Simulation summary

[r2SCAN] SrCaAg4In2 (R-3m): imaginary part of the dielectric constant due to interband transitions at 3 eV = 6.0, imaginary part of the dielectric constant due to interband transitions at 5 eV = 4.3
[r2SCAN] Zr3Ir4Ge2Si2 (Immm): ratio of absorption cross-section to particle volume for a small sphere suspended in water at wavelengths of 400 to 700 nm = 12 μm²/μm³, ratio of absorption cross-section to particle volume for a small sphere suspended in water at wavelengths of 700 to 1350 nm = 5.2 μm²/μm³
[r2SCAN] hexagonal HfZrCTe (P-6m2): Drude plasma energy ħΩ_p = 3.30 eV, rms band velocity at the Fermi level = 6.30 ×10⁵ m/s, ρ0λ product = 29.3 ×10⁻¹⁶ Ω m², min. plasma freq. = 2.69 eV, maximum plasma energy ħω_p = 3.57 eV, product of resistivity and electron mean free path along the most favourable axis = 24.7 ×10⁻¹⁶ Ω m²
[r2SCAN] orthorhombic In3GaSn2 (Cmmm): mean atoms-in-molecules (AIM) basin volume for In = 26.8 Å³, mean atoms-in-molecules (AIM) basin volume for Ga = 20.5 Å³, mean atoms-in-molecules (AIM) basin volume for Sn = 29.8 Å³